{"formula": "PbGe3Se4", "sg": "Pm-3m", "xc": "r2SCAN+rVV10", "density ρ [g/cm^3]": 6.42, "energy relative to competing phases [meV atom⁻¹]": 129, "cohesive energy (E_coh) [eV per atom]": 3.48, "density of states at the Fermi energy [per eV per atom]": 0.02}
{"formula": "orthorhombic SiTe2", "sg": "#65", "case": "nonmagnetic calculation", "xc": "r2SCAN+rVV10", "density ρ [g/cm^3]": 4.80, "cohesive energy (E_coh) [eV per atom]": 3.31, "density of states at the Fermi energy [per eV per atom]": 0.111, "lab value": "SiTe2 (phase not stated): density 4.39 g/cm³"}
{"formula": "NiHfTe", "sg": "P4/nmm", "xc": "r2SCAN+rVV10", "density ρ [g/cm^3]": 9.72, "cohesive energy (E_coh) [eV per atom]": 5.14, "density of states at the Fermi energy [per eV per atom]": 0.504}
{"formula": "trigonal InAlBi2", "sg": "#143", "xc": "r2SCAN+rVV10", "density ρ [g/cm^3]": 7.25, "energy relative to competing phases [meV atom⁻¹]": 39, "cohesive energy (E_coh) [eV per atom]": 2.85, "density of states at the Fermi energy [per eV per atom]": 0.20}
{"formula": "trigonal GaTi3N4", "sg": "#156", "case": "nonmagnetic calculation", "xc": "r²SCAN", "density ρ [g/cm^3]": 5.57, "cohesive energy (E_coh) [eV per atom]": 5.98, "density of states at the Fermi energy [per eV per atom]": 0.352}
{"formula": "Nb5CuB3", "sg": "Cmcm", "xc": "r²SCAN", "density ρ [g/cm^3]": 7.98, "energy relative to competing phases [meV atom⁻¹]": 34, "cohesive energy (E_coh) [eV per atom]": 6.63, "density of states at the Fermi energy [per eV per atom]": 0.34}
{"formula": "orthorhombic (NH4)2KSiF7", "sg": "#19", "xc": "r²SCAN", "density ρ [g/cm^3]": 2.25, "energy relative to competing phases [meV atom⁻¹]": 4, "cohesive energy (E_coh) [eV per atom]": 3.98}
{"formula": "trigonal CrSn2O6", "sg": "#162", "xc": "r2SCAN+U+rVV10", "density ρ [g/cm^3]": 6.49, "energy relative to competing phases [meV atom⁻¹]": 227, "density of states at the Fermi energy [per eV per atom]": 0.27}
{"formula": "monoclinic B2SeS2", "sg": "#5", "xc": "r2SCAN+rVV10", "density ρ [g/cm^3]": 3.20, "energy relative to competing phases [meV atom⁻¹]": 23, "cohesive energy (E_coh) [eV per atom]": 4.66}
{"formula": "tetragonal Pt2CoAl", "sg": "#123", "xc": "r²SCAN", "density ρ [g/cm^3]": 14.32, "energy relative to competing phases [meV atom⁻¹]": 25, "cohesive energy (E_coh) [eV per atom]": 5.57, "density of states at the Fermi energy [per eV per atom]": 0.27}
{"formula": "triclinic Li5Ni6O9", "sg": "#1", "xc": "r2SCAN+U", "density ρ [g/cm^3]": 5.05, "energy relative to competing phases [meV atom⁻¹]": 38}
{"formula": "hexagonal W2ReOs2C", "sg": "#187", "xc": "r²SCAN", "density ρ [g/cm^3]": 19.70, "cohesive energy (E_coh) [eV per atom]": 7.92, "density of states at the Fermi energy [per eV per atom]": 0.394}
{"formula": "orthorhombic TlCoO2", "sg": "#36", "xc": "r²SCAN", "density ρ [g/cm^3]": 6.74, "energy relative to competing phases [meV atom⁻¹]": 99, "cohesive energy (E_coh) [eV per atom]": 4.11}
{"formula": "trigonal CuMgMnPtSe4", "sg": "#156", "xc": "r2SCAN+rVV10", "density ρ [g/cm^3]": 6.94, "energy relative to competing phases [meV atom⁻¹]": 132, "cohesive energy (E_coh) [eV per atom]": 3.93, "density of states at the Fermi energy [per eV per atom]": 0.23}
{"formula": "monoclinic CoAl2", "sg": "#15", "case": "nonmagnetic calculation", "xc": "r²SCAN", "density ρ [g/cm^3]": 4.62, "cohesive energy (E_coh) [eV per atom]": 4.31, "density of states at the Fermi energy [per eV per atom]": 0.506}
{"formula": "orthorhombic Rb3SeS2", "sg": "#71", "xc": "r2SCAN+rVV10", "density ρ [g/cm^3]": 2.92, "energy relative to competing phases [meV atom⁻¹]": 25, "cohesive energy (E_coh) [eV per atom]": 2.97}